According to r2SCAN, LiMnB4 (#191) has an enthalpy of formation of -0.24 eV atom⁻¹.

At the r2SCAN level, LaGaGe2 (P-3m1) shows a V/N of 23.2 Å³/atom.

At the r2SCAN level, SnS2 (#82) shows a V/N of 41.7 Å³/atom.

At the PBE level, Ho2S3 (Pnma) shows a B0 of 80 GPa.

At the r2SCAN level, VSiF6 (#225) shows a theoretical minimum direct band gap of 2.74 eV.

At the r²SCAN+rVV10 level, LuZr5CdIn (#123) shows a theoretical Eg of 0.00 eV.

At the r²SCAN+rVV10 level, Ag2Th2O5 (#12) shows a total magnetic moment per atom of 0.00 Bohr magnetons per atom.

At the r2SCAN level, TaFe (#221) shows a density ρ of 13.70 g cm⁻³, a signed distance to the hull of all other phases (positive above) of 43 meV/atom, a cohesive energy of 6.36 eV atom⁻¹ and a density of states at the Fermi energy of 0.60 per eV per atom.

According to r²SCAN+U, FeV2SbO8 (Imm2) has a highest magnetic moment on any atom of 3.98 μB, a saturation magnetization of 0.00 T and a magnetic energy difference ΔE = E_other − EFM (lowest-energy other order) of -23 meV per magnetic atom.

At the r²SCAN+rVV10 level, Mo3Te6Br (#189) shows a V/N of 29.4 Å³/atom.

At the r2SCAN level, Lu2GeO5 (#15) shows a V/N of 13.5 Å³/atom.

According to r²SCAN+U, Mn2VO4 (#74) has a total magnetic moment per atom of 0.00 Bohr magnetons per atom.

According to r2SCAN, LiBeP (#186) has a total magnetic moment per atom of 0.00 Bohr magnetons per atom.

According to HSE06+D3, KSbS2 (#9) has a total magnetic moment per atom of 0.00 Bohr magnetons per atom.

According to r2SCAN, GaAlP2 (P-4m2) has an electronic part of the relative permittivity at the r²SCAN level of 8.33.

According to r²SCAN+rVV10, WCl3 (#221) has a V/N of 28.0 Å³/atom.

According to r²SCAN+rVV10, Li2SrI4 (#121) has a V/N of 34.0 Å³/atom.

At the HSEsol level, CaHgO2 (#166) shows a total magnetic moment per atom of 0.00 Bohr magnetons per atom.

According to r2SCAN, KLa5Bi2Se6 (#5) has an enthalpy of formation of -1.91 eV atom⁻¹.

At the r2SCAN level, Li4(N3)Cl3 (#12) shows a density ρ of 2.00 g cm⁻³ and a cohesive energy of 3.75 eV atom⁻¹.

At the r2SCAN level, AlSi2P5 (#9) shows a V/N of 16.9 Å³/atom.

According to HSE06, Tl2HgF6 (#166) has a theoretical Eg of 2.22 eV.

At the r2SCAN level, La4ZrSnSb4 (#87) shows a total magnetic moment per atom of 0.00 Bohr magnetons per atom.

According to r2SCAN, Sc4UN5 (#139) has a total magnetic moment per atom of 0.00 Bohr magnetons per atom.